Calculated properties

With HSE06 hybrid DFT, we obtain for CsAgMgTe2 (I-4m2) (+1.5% uniaxial strain along [100]) a calculated minimum vertical band gap of 2.430 eV.

With MACE-MPA-0 (machine-learned potential), we obtain for Li2Pd3Zn (P4/mmm) a shear modulus (VRH average) of 35.96 GPa, a polycrystalline Young's modulus (Hill) of 93.61 GPa, an elastic stiffness constant C11 of 103.3 GPa, an elastic stiffness constant C12 of 67.26 GPa, an elastic stiffness constant C13 of 64.98 GPa and an elastic stiffness constant C33 of 106.2 GPa.

Calculations on double perovskite Ba2O6SbY (Fm-3m) with SCAN+rVV10 yield a calculated electronic band gap of 4.7 eV.

With optB88-vdW, we obtain for TiSnPt2Se8 (P2/m) a D(E) averaged from about 0.4 eV below to about 0.4 eV above E_F of 0.287 states/eV per atom.

With SCAN, we obtain for CsLaTi2O6 (C2/m) (remark: doubtful: it includes the strain energy of another functional's geometry) a formation energy per atom of -3.3 eV per atom.

With DFT-LDA, we obtain for CaGa4P4S (R3m) a calculated minimum vertical band gap of 0.742 eV.

Experimentally, Zr (hcp, P63/mmc) has an electron–phonon coupling constant of 0.41 (by McMillan's formula, Coulomb pseudopotential taken as 0.13). Calculations on α-zirconium (+4.5% shear strain between [11-20] and [0001]) with DFT (PBEsol) yield an electron-phonon coupling strength λ of 0.684 and an electronic mean free path at T = 300 K of 3.019 nm.

With PET-OMAD-S (machine-learned potential), we obtain for BiCaZn (I4/mmm) a wavenumber of the lowest-lying optical phonon at the Brillouin zone centre (negative if imaginary) of -37.06 cm^-1.

Calculations on inverse Heusler Co2GaNi with r2SCAN-L yield a formation energy per atom of -0.1 eV per atom.

Calculations on Al2GaInN4 (P-42m) with PBEsol+D3(BJ) yield a calculated minimum vertical band gap of 1.942 eV.

Calculations on AuNSr6 (C2/m) with HSE06 hybrid DFT yield a D(E) averaged from about 0.2 eV below to about 0.2 eV above E_F of 0.596 states/eV per atom.

Calculations on HfMgO5Si (C2/c) with r2SCAN meta-GGA yield a mean distance between the magnesium site and the 5 closest atoms of 2.158 Å.

With GW (G₀W₀@r2SCAN), we obtain for BeS4TeZn4 (R3m) a calculated electronic band gap of 1.6 eV.

With r2SCAN meta-GGA, we obtain for Au3Pt2 (R-3m) (+2% biaxial strain in the (0001) plane) a lattice strain Δd/d_0 of the (0001) planes of -2.374 %.

Calculations on NbO8TaY2 (C2) with DD-RSH-CAM yield a calculated electronic band gap of 6.4 eV.

With HSE06 hybrid DFT, we obtain for RbScTe2 (R-3m) (+0.5% uniaxial strain along [1-100]) a calculated minimum vertical band gap of 2.257 eV.

With DFT (PBEsol), we obtain for Ag2AsS3 (Imm2) (-1.5% biaxial strain in the (100) plane) a wavenumber of the lowest-lying optical phonon at the Brillouin zone centre (negative if imaginary) of 37.56 cm^-1.

With HSE06 hybrid DFT, we obtain for As2In3N (P3m1) (+1% biaxial strain in the (10-10) plane) an average volume per atom of 24 Å3/atom.

Calculations on C3MoTaW (R3) with r2SCAN meta-GGA yield a ρ(300 K) of 23 μΩ cm.

With PET-OMAD-S (machine-learned potential), we obtain for GeLi2Se2Te (Imm2) a K_0 of 27 GPa.

Calculations on Ca2PbTe3 (P-3m1) with PET-OMAD-S (machine-learned potential) yield a wavenumber of the lowest-lying optical phonon at the Brillouin zone centre (negative if imaginary) of 48.98 cm^-1, an average κ_L at 300 K of 1.834 W/m-K, a phonon thermal conductivity κ_ph in the plane normal to c at 300 K of 1.951 W/m-K, a c-axis component of the lattice thermal conductivity tensor at 300 K of 1.601 W/m-K and a mean phonon thermal conductivity κ_ph at 300 K, excluding phonon-isotope scattering of 1.851 W/m-K.

Calculations on Ge2SiTa3Ti3 (P-62m) with DFT (PBEsol) yield a D(E) averaged from about 0.2 eV below to about 0.2 eV above E_F of 0.792 states/eV per atom, a shear modulus (VRH average) of 92.94 GPa, a polycrystalline Young's modulus (Hill) of 238.9 GPa, an elastic stiffness constant C11 of 300.8 GPa, an elastic stiffness constant C12 of 122.5 GPa and an elastic stiffness constant C13 of 140.4 GPa.

Calculations on F2InO6ScSe2 (Pm) with SevenNet-0 (machine-learned potential) yield an average volume per atom of 15 Å3/atom.

With r2SCAN meta-GGA, we obtain for SrScInO4 (Cmc21) a crystallographic density D_x of 5.679 g/cm³, an average distance from each atom to its closest neighbor of 2.160 Å, an a of 3.227 Å, a unit-cell edge length b of 10.56 Å, a cell parameter along the c axis of 10.69 Å and a mean separation ⟨d⟩ between scandium and its 6 closest neighbors of 2.155 Å.

With SOGGA11, we obtain for In2N5Sc2Y (I4/mmm) a m_e* of 0.36 m_e.

With HSE06 hybrid DFT, we obtain for rutile-type ruthenia (-0.75% biaxial strain in the (001) plane) a D(E) averaged from about 0.2 eV below to about 0.2 eV above E_F of 0.178 states/eV per atom, an E_strain of 1.817 meV atom⁻¹ and an average of the two in-plane principal stresses (tension taken as positive) of -3.805 GPa.

Calculations on CaCu2SSe3Sn (Cm) with DFT (PBEsol) yield a shear modulus (VRH average) of 9.84 GPa, a polycrystalline Young's modulus (Hill) of 27.91 GPa, a ν (Hill average) of 0.418, a polycrystalline longitudinal sound velocity of 3.830 km/s and a polycrystalline transverse sound velocity of 1.438 km/s.

Calculations on Ga3I3SeTe2Zn3 (P31m) with r2SCAN+D3(BJ) yield a wavenumber of the lowest-lying optical phonon at the Brillouin zone centre (negative if imaginary) of 44.39 cm^-1.

With optB88-vdW, we obtain for Hf2Se3TaTe3 (P3m1) (-1.5% biaxial strain in the (0001) plane) an average volume per atom of 27 Å3/atom.

With r2SCAN+rVV10, we obtain for S2Te2WZr (P3m1) (at 2 GPa) an a of 3.502 Å, a cell parameter along the c axis of 12.89 Å, a crystallographic density D_x of 7.209 g/cm³, an average distance from each atom to its closest neighbor of 2.590 Å, a smallest first-neighbour distance of sulfur of 2.462 Å and a longest S bond length in the first coordination shell of 2.499 Å.

Experiment gives LiInS2 (Pna21) a band gap of 3.57 eV (298 K). With QSGW, we obtain for chalcopyrite LiInS2 (I-42d) a calculated electronic band gap of 4.2 eV.

Calculations on CuRh2W (I4/mmm) with MACE-MPA-0 (machine-learned potential) yield a shear modulus (VRH average) of 102.7 GPa, a polycrystalline Young's modulus (Hill) of 272.6 GPa, an elastic stiffness constant C11 of 360.6 GPa, an elastic stiffness constant C12 of 228.1 GPa, an elastic stiffness constant C13 of 216.4 GPa and an elastic stiffness constant C33 of 335.0 GPa.